We ran r²SCAN+rVV10 on a surface Ga atom (bonded to 4 O, and to F of the adsorbate; 2.2 Å below the adsorbate-free surface's top heavy atom) beside intact adsorbed SiF4 on pristine am-InGaZnO4 surface (coverage 0.86 per nm²) (remark: one small patch, and a learned potential made the glass) and found that its minimum Ga–O bond length is 1.81 Å, its longest Ga-O bond distance is 1.95 Å and its gallium–fluorine bond distance to the adsorbate is 2.10 Å.